Simulation summary

MoS₂, point defect V_S⁰ in a sheet, in-plane biaxial strain ε = -2.4%, 36-atom cell, S-rich limit | RPBE (remark: doubtful: it includes the strain energy of another functional's geometry) | defect formation enthalpy ΔH_f 2.14 eV
orthorhombic NbMoS₄ in Pmma, point defect Fᵢ⁰, 24-atom cell, μ_i = μ_i(pure element) | PBE+D3(BJ) | defect formation enthalpy ΔH_f 0.12 eV
CuAu-ordered Ga2PAs in P-4m2, neutral Cu interstitial, 32-atom cell, from the pure elements | PET-OMat-S (machine-learned potential) | defect formation enthalpy ΔH_f 1.52 eV
monoclinic YScSi₂O₇ in C2, point defect Oᵢ⁰, 33-atom cell, μ_i = μ_i(pure element) | r2SCAN (remark: doubtful: it includes the strain energy of another functional's geometry) | defect formation enthalpy ΔH_f 1.63 eV
tetragonal YSi₂TaO₈ in I4̄m2, point defect Ta_Si⁰ (site 2 of 2), 36-atom cell, μ_i = μ_i(pure element) | MACE-MPA-0 (machine-learned potential) | defect formation enthalpy ΔH_f 0.81 eV
tetragonal CuInSe₂ in P4̄m2, point defect V_Cu⁰, 32-atom cell, μ_i = μ_i(pure element) | PET-OMat-S (machine-learned potential) | defect formation enthalpy ΔH_f 0.34 eV
monoclinic MnMoO₄ in P2/c, point defect V_Mo⁰, 24-atom cell, μ_i = μ_i(pure element) | r2SCAN+rVV10 (remark: not the ground state; doubtful: it includes the strain energy of another functional's geometry) | defect formation enthalpy ΔH_f 4.39 eV
monoclinic ordered Ge₀.₆₂₅Si₀.₃₇₅ in Cm, point defect Si_Ge⁰ (site 4 of 10), 32-atom supercell, Ge-rich conditions | PBE | defect formation enthalpy ΔH_f -0.10 eV
Ni2Si in Pnma, neutral Ni-on-Si antisite, 24-atom cell, Si-rich | PBEsol | defect formation enthalpy ΔH_f 2.84 eV
hexagonal HfMoN₂ in P6̄m2, point defect V_Hf⁰, 32-atom cell, μ_i = μ_i(pure element) | PET-OMAD-S (machine-learned potential) | defect formation enthalpy ΔH_f 3.20 eV
rhombohedral ordered In₀.₂₅Ga₀.₇₅P in R3m, point defect V_In⁰, 32-atom cell, μ_i = μ_i(pure element) | RPBE+D3 (remark: doubtful: it includes the strain energy of another functional's geometry) | defect formation enthalpy ΔH_f 2.99 eV
monoclinic YLuF₆ in P2/m, point defect V_Y⁰, 32-atom cell, μ_i = μ_i(pure element) | PBE (remark: doubtful: it includes the strain energy of another functional's geometry) | defect formation enthalpy ΔH_f 18.92 eV